Computed values

* Cd31FeO16Te16 (#5): r²SCAN bulk modulus 66 GPa
* NaBa4B10O18ClF2 (#14): r²SCAN magnetic moment 0.00 μB per atom
* Y2O2Se (#164): r²SCAN heat of formation -3.42 eV atom⁻¹
* SO2F2 (#92): r²SCAN+rVV10 average volume per atom 14.0 Å³ per atom
* Bi6UO12 (R-3): r²SCAN modulus of rigidity 28 GPa, Young's modulus 73 GPa
* Fe2Co5Be (021) (#55): r²SCAN γ_surf 2.49 J/m^2
* Li5GeAs3 (#15): r²SCAN+rVV10 bulk modulus 38 GPa
* Nb4O5 (201) (#137): r²SCAN (remark: on (201), next to Nb) NH3 dissociation barrier relative to the adsorbed molecule at the r2SCAN level 0.72 eV, r2SCAN energy of NH3 fragments coadsorbed on neighboring sites -1.67 eV, r2SCAN transition-state energy for NH3 dissociation -0.538 eV
* corundum-type In2O3 (#167): HSE computed band gap 2.78 eV; vs lab value: band gap = 3.0 eV (corundum type, approximate)
* Zr7N8 (120) (#2): r²SCAN γ_surf 1.46 J/m^2
* Al9As8N (P1): r²SCAN magnetic moment 0.00 μB per atom
* FeSi-type RuSi (P213), (110) surface: r²SCAN γ_surf 2.38 J/m^2
* TiFe6Ge6 (11-20) (#191): r²SCAN vacuum work function 4.08 eV
* Fe5Ga2Ge (I4/mmm): r²SCAN D_calc 8.11 g/cm3, ΔE vs. competing phases 48 meV atom⁻¹, atomization energy per atom 4.17 eV atom⁻¹, DOS at the Fermi level 0.52 per eV per atom
* CoP2O6 (110) (#15): r²SCAN+U+rVV10 γ_surf 1.00 J/m^2
* Cs4MgBr6 (#167): r²SCAN+rVV10 D_calc 3.97 g/cm3, ΔE vs. competing phases 23 meV atom⁻¹, atomization energy per atom 3.22 eV atom⁻¹